{"compound": "3R-type bilayer BN with stacking sequence Ab-Bc", "system": "site letters run upward, cations lowercase and anions uppercase, doped between two symmetric gate electrodes, Fermi statistics at 300 K, nuclei fixed", "method": "r²SCAN+rVV10", "remark": "not checked against measurements; rough if the carriers fill a light pocket", "EF − EV at p = 3×10¹³ cm⁻² [meV]": 3, "EF − EV at p = 1×10¹³ cm⁻² [meV]": 30, "EF − EV at p = 0.3×10¹³ cm⁻² [meV]": 58}